r²SCAN+rVV10 predicts that the reaction NH3(g) + H* → NH2* + H2(g) (exchange with a surface group; the two bonds swap partners) at a surface Si atom on 4H-SiC(11-20) with hydrogen surface termination (1.07 nm² cell) (remark: its k-points omit Γ, so the gap may be too wide) has a slab ε_LUMO referenced to the vacuum level (after the step, any evolved gas removed) of -1.39 eV.
ωB97X-D3(BJ) gives the gas-phase abstraction Ti(N(CH3)2)2Cl2 + OH → Ti(CH3NCH2)(N(CH3)2)Cl2 + H2O a Hirshfeld charge of Ti in the first product of 0.38 e, a distance between the newly bonded O and H atoms in the second product of 0.96 angstrom, an O–H Mayer bond order in the second product (new bond) of 1.00 and a Hirshfeld charge at the O center of the second product of -0.33 e.
CCSD(T)//ωB97X-D3(BJ) gives the gas-phase protolysis SiH(CH3)(NH2)2 + NH3 → SiH(NH2)3 + CH4 an enthalpy of reaction at 298 K of -70.5 kJ mol⁻¹.
r²SCAN ΔSCF on r²SCAN+rVV10 geometries predicts that a surface O atom (bonded to 2 H and Ga; donating an H bond to Cl; 0.2 Å below the adsorbate-free surface's top heavy atom) beside reacted HCl (split into Cl (on Ga) and H (on O)) on hydroxylated (010) face of beta-Ga2O3 bearing 5.8 terminal and 5.8 bridging OH groups per square nanometer (coverage 0.73 per nm²) (remark: its lab check passed, but had no case like this; other products may be lower) has an O 1s core ionization energy (relative to the vacuum level of the surface with no adsorbate, calibrated using one experimental peak) of 539.44 eV, an O 1s CLS relative to the substrate component of 3.70 eV, an initial-state contribution to the O 1s core-level shift relative to the substrate peak of 2.14 eV and an O 1s XPS shift due to final-state effects, measured from the substrate's own peak of 1.56 eV.
HSE06 on r²SCAN geometries gives an In atom (bonded to 6 O at 2.06 to 2.59 Å) in amorphous InGaZnO_x (In/Ga/Zn molar ratio 1/2/1) (defect-free, quenched sample 8) (remark: such values missed their lab check, which had only other elements; a learned potential made the glass) a quadrupole coupling constant C_Q of ¹¹⁵In of 221 MHz.
r²SCAN+rVV10 predicts that the band of the Si-H stretch of SiH2 bonded to N and O (the higher in wavenumber of 2 such; one mode per cell) at the reacting site before the step O-H* + O-SiH2(NHtBu)* → (O)2SiH2* + tBuNH2 (earlier: SiH2(NHtBu)2 binds at O-H and loses NHtBu as tBuNH2) on amorphous InGaZnO4 with 6.9 OH per nm² (1.2 nm² cell) (remark: one small patch, and a learned potential made the glass) has an average interatomic distance in the bonds that stretch of 1.477 angstrom and a Cartesian IFC between the bonded atoms in the bond direction of 16.8 eV/Å².
RPBE on rescaled r²SCAN geometries gives a free-standing 1.12 nm thick (101) film of CuAl2 (I4/mcm) (18 atomic layers, both faces Al-terminated and cut 0.34 Å above the next Cu layer, with 4.3 Cl atoms/nm² adsorbed in an ordered layer on the top face) a Fermi-level DOS normalized per conductor atom of 0.325 states/(eV atom).
one-shot HSE06 on r²SCAN+rVV10 orbitals and geometries predicts that a free-standing (101) film of 8 cation layers cut from polar orthorhombic (Pca21) ZrO2 (polar axis c, with 1 HF taken up on each face per 37 Å² cell) (remark: not checked against measurements) has a bulk energy of the parent phase with respect to monoclinic P21/c bulk of 62.4 meV per cation.
r²SCAN+rVV10 gives the removal of one surface atom as SiF2(g) on initially clean Si(111)-(2×2) adatom–rest-atom surface after adsorption of 7.8 F atoms per nm² (1.53 nm² cell) (remark: not checked against measurements; a rebuilt layer, which a real surface needn't reach; an upper bound) a ΔE_removal at the most favorable site found, with any ligands drawn from the surface of 2.38 eV.
r²SCAN-D4//ωB97X-D3(BJ) predicts that the encounter complex for gas-phase conversion of TaH(CH3)3Cl and BH3 into TaH2(CH3)3 and BH2Cl by ligand exchange (singlet) (remark: not checked against measurements) has a H − H(separated reactants) at 298 K of -193.3 kJ mol⁻¹.
DFT (r2SCAN) gives a free-standing wire, 1.65 nm across and running along [100], of niobium arsenide (NbAs) (I41md) (42 atoms per repeat, as Nb21As21) (remark: partly reconstructed from the ideal cut; magnetic here, unlike the bulk, perhaps spuriously; its moments gain little, and may vanish with more k-points) an electronic density of states at the Fermi energy, N(E_F) of 0.436 states/(eV atom).
HSE06 on r²SCAN geometries gives a Ga atom (bonded to 5 O; 3.99 Å from the defect) at an O vacancy holding two H (charge 0; as two H on metals; the missing O was bonded to 2 Ga and 1 Zn; nearest metals Ga at 1.7 Å, Ga at 1.9 Å, Zn at 2.0 Å, Ga at 3.0 Å and Ga at 3.2 Å) in amorphous Ga-Zn mixed oxide with a molar Ga-to-Zn ratio of 5:1 (remark: such values missed their lab check; a learned potential made the glass; the sign means little, as η is near 1) a C_Q (e²qQ/h) of ⁷¹Ga of -16.6 MHz.
rev-vdW-DF2 gives a bilayer of SnSSe (Se-Sn-S from the bottom) on SnS2 in AbC AcB stacking (sites lettered from the bottom, anions in capitals, strained to a common lattice) (remark: not checked against measurements; sensitive to the choice of valence shells) a spacing of the atomic planes bounding the van der Waals gap of 2.951 angstrom.
DFT-PBEsol gives diffusion of the interstitial C along the coincidence interface of C54 TiSi2(001) with Ru(0001) (matched at 1:3 surface cells, rotated by 29.9°, Ru strained by 2% and 1.4%, with a the shortest axis and c the longest) (remark: the same calculation in r2SCAN missed its lab check; an idealized interface) a migration energy along [110] of 1.31 eV, a migration energy barrier for the in-plane direction perpendicular to [110] of 1.50 eV, a lowest-direction migration energy relative to bulk of 0.36 eV and a migration barrier in the easiest direction minus the bulk's, plus the segregation energy of -0.32 eV.
HSE06 ΔSCF predicts that a Si atom (bonded to 2 O at 1.59 Å, 1 N at 1.82 Å and 1 Si at 2.37 Å; 1.3 Å from the defect's centre; 1.1 Å into the amorphous SiO2 from the interface at the N face (000-1) of GaN) at an O vacancy (charge 0; 1.3 Å into the amorphous SiO2 from the interface at the N face (000-1) of GaN) in a stack of GaN with SiO2 films on its polar faces (remark: atoms' shifts narrowly missed their lab check; one small model of the interface; the frozen core made Si's shifts 12% too large in test molecules) has a Si 2p chemical shift from the average binding energy in the bulk-like region of the amorphous SiO2 in the absence of the defect of -1.87 eV.
r²SCAN-D4/SMD//B3LYP-D4 predicts that the oxidation of the Al–As bond in the AlAs cluster model AlCl2(H2O)-AsH2 by H2O2 in aqueous solution (3 further explicit waters, etchant at 1 mol/L, multistep oxidation) (remark: this method missed its lab check; the change with temperature is unreliable; B3LYP-D4 and ωB97M-V disagree, so the saddle may be misplaced; the metal has fewer neighbors than in many solids, so may react far more easily than its film; the metal may hold too few waters; ωB97M-V's barriers on metals are below measured ones) has a log10 of the per-bond transition state theory rate in s⁻¹ at 80 °C in 1 M etchant of 7.2.
RPBE//rev-vdW-DF2 gives Rh(CH2CHCH2)(CO)2 adsorbed on Rh(111) precovered with 7.9 O per nm² (1.01 nm² cell) (remark: the same calculation in rev-vdW-DF2 missed its lab check on clean surfaces; the layer rearranges into a higher form than its reference, and a lower one may exist; the search may have missed a lower arrangement of the layer) an E_ads (negative if bound) of -0.06 eV and a ΔE_ads relative to the clean surface (positive = weaker adsorption) of 1.56 eV.
r²SCAN with HSE06 band edges gives Se on F's site in rhombohedral YOF (R-3m) (remark: the host's gap may be too narrow; this method missed its lab check) a (+/-) transition level above the valence band of 2.56 eV and a (+/-) transition level below the conduction band of 4.08 eV.
DD-PBE0 on HSE06 geometries predicts that the nitrogen–sodium complex (N_O–Na_Zn) in B4 ZnO (charge +2, spin 1, about C1 symmetry, nucleus: Na with 3 O at 2.13 to 2.21 Å and 1 N at 2.77 Å, part of the defect, 2.77 Å from the atom with the most spin) (remark: the isotropic part lacks core polarization) has a ²³Na isotropic hyperfine coupling constant of 3.64 MHz and a b(²³Na) [A∥ = a + 2b] of 1.30 MHz.
LC-ωPBE-D3(BJ)/SMD//B3LYP-D4 predicts that the breaking by OH⁻, in water, of the Ge-Ge bond of a corner GeH-Ge on a ten-atom germanium cage capped with H (a (111)-face cluster model of germanium) (3 further explicit waters, etchant at 1 mol/L, direct path with no adduct) (remark: this method missed its lab check; ωB97M-V's barriers for Ge and SiGe are far above those from measured etch rates) has a Δ‡G at 25 °C (greatest increase from the reactants or any preceding local minimum) of 139.4 kJ mol⁻¹ and a log10 of the per-bond transition state theory rate in s⁻¹ at 25 °C in 1 M etchant of -11.6.
DFT (r2SCAN) gives an O atom (bonded to 4 In; 3.86 Å from the defect) at an O vacancy (charge +2; the missing O was bonded to 4 In; nearest metals In at 2.2 Å, In at 2.6 Å, In at 2.7 Å, In at 2.8 Å and In at 3.6 Å) in In2O3 in the amorphous phase (remark: such values missed their lab check; a learned potential made the glass; includes a lasting rearrangement of the glass) a C_Q (e²qQ/h) of ¹⁷O of -1.98 MHz and an electric field gradient asymmetry parameter of 0.50.
r²SCAN with a full core hole gives an O atom (neighbours In at 2.02 Å (which has 4 O), In at 2.08 Å (6 O), In at 2.18 Å (6 O)) in amorphous In-Ga-Zn oxide (In:Ga:Zn = 2:3:1) (defect-free, quenched sample 4, 1 eV broadening, energy scale calibrated to ZnO's measured peak) (remark: not checked against measurements; a learned potential made the glass) an O K-edge XANES peak height (absolute cross section, peak 1 of 4) of 1.04 Mb, an O K-edge XAS peak cross-section (peak 2 of 4) of 0.74 Mb, an absolute height of the 3rd of 4 oxygen K-edge absorption peaks of 0.51 Mb and a peak absorption cross section σ_peak at the oxygen K edge (4th peak out of 4) of 0.48 Mb.
RPBE at r²SCAN's lattice gives Mg on B's site next to Si on B's site in BN (F-43m) (charge 0, C1 but nearly Cs symmetry) a mean Si–N distance (defect Si to 4 N neighbours) of 1.678 angstrom.
BEEF-vdW on rev-vdW-DF2 geometries predicts that an ordered monolayer of the carboxylic acid C7H6O2 (R-COOH → RCOO* + H*, R = phenyl, H* on a surface anion) on bare tetragonal SrTiO3(001), TiO2-ended (2.2 molecules per nm², 2 per cell) (remark: this kind of calculation missed its lab check; such changes were mostly too negative) has a ΔWF upon coating (vacuum-level offset, band bending not included) of -1.12 eV.
rev-vdW-DF2 predicts that the band of the S-H stretch of SH bonded to Hf (one mode per cell) at the reacting site after the step O-Hf(OMe)3* + H2S → O-Hf(OMe)2(SH)* + MeOH (earlier: Hf(OMe)4 monomer binds at O-H and loses OMe as MeOH) on α-cristobalite SiO2(101) with 4.9 single silanols per nm² (1.6 nm² cell) (remark: not checked against measurements; the product may have lower forms) has a surface-normal component of the infrared intensity per cell of 0.1 km/mol.
RPBE//r²SCAN+rVV10 predicts that the etch step (*N)2SiF2 + HCl(g) + NH3(g) → (*N)SiClF2 + *NH + NH3(g) (HCl breaking the Si-N back bond, with NH3 as the proton's relay; once the site has reacted with 1 HF; the site also has a dative bond to *NH2) on β-Si3N4(0001) with 6.0 NH2 and 6.0 NH per nm² (1.50 nm² cell) (remark: not checked against measurements; a better way to the gas may need less; other bonds change too) has an energy required to desorb the volatile reaction product of -0.63 eV.
rev-vdW-DF2 predicts that the reaction MoCp(CO)2(NO)* → Mo(cyclo[CCHCHCHCH])(CO)2(NO)* + H* on Mo(110) precovered with 4.6 NH per nm² (1.75 nm² cell) (remark: this method missed its lab check on clean surfaces' barriers; an adsorbed state may be short-lived; the barrier may be far too high, as the path may not begin at the reactant's lowest pose) has an E_TS − E_IS, with the adsorbed reactant as initial state of 1.19 eV.
DFT-PBEsol gives cubic rocksalt (B1) AlN with beryllium and silicon substituting 8.33% and 8.33% of the cations, respectively (stress-free, one quasi-random Al40Be4Si4N48 cell) (remark: not checked against measurements) a cell length a of 4.015 angstrom.
LDA on r²SCAN+rVV10 geometries predicts that a free-standing (0001) film of hexagonal La2O3, space group P-3m1, 6 cation layers thick (indexed on a 3.9 × 3.9 × 6.1 Å cell, 2×2 cell, bare, doped with 1 Y for La per 53 Å² cell, dopants in the second cation layer) (remark: not checked against measurements) has a solution energy (taking up bixbyite Y2O3 and giving off hexagonal La2O3) of 0.148 eV per Y and a ΔE_vac(doped) − ΔE_vac(undoped) with ΔE_vac taken as dopant-side face minus far face of 0.02 eV.
DFT (r2SCAN) predicts that a Ga atom (bonded to 4 O; 3.90 Å from the defect) at an O vacancy holding one H (charge +1; as H on metal; the missing O was bonded to 4 In; nearest metals In at 2.1 Å, In at 2.2 Å, In at 2.6 Å, In at 2.6 Å and In at 3.7 Å) in amorphous InGaZnO_x (In/Ga/Zn molar ratio 3/1/1) (remark: not checked against measurements; a learned potential made the glass; without the cell's charged background, about 0.2 eV higher per unit of positive charge; with the core hole its sign may differ) has a Ga 1s binding energy shift without final-state effects, relative to the Ga average in the defect-free film of 0.62 eV and an initial-state Ga 1s core-level binding energy shift relative to the same atom in the defect-free structure of 0.26 eV.
LAK on r²SCAN geometries gives GaP (F-43m) with Te on 1.56% of the P sites (3.9×10²⁰ cm⁻³) (periodic array of neutral dopants, at the undoped r2SCAN lattice, no spin-orbit coupling) (remark: the same calculation in HSE06 missed its lab check) a theoretical E_g(charged) − E_g(neutral) for the undoped host with as many extra electrons in jellium of 0.001 eV.
r²SCAN+rVV10 gives the reaction Nb-O + NH3 → Nb-NH2 + H-O of one molecule with one Nb-O bond in Nb2O5 glass (at one 2.01 Å bond picked as typical, with the attacked Nb bonded to 5 O, and the leaving O to 3 Nb at angles of 105° and 124° to the bond, with the molecule beside it, before it reacts) (remark: a learned potential made the glass; other bonds change too) a distance between the attacked Nb and the leaving O of 2.02 angstrom, a r(Nb_attacked–N_molecule) of 3.22 angstrom, a separation of the migrating hydrogen from the molecule-derived nitrogen of 1.02 angstrom and a distance between the leaving O and the transferred H of 2.04 angstrom.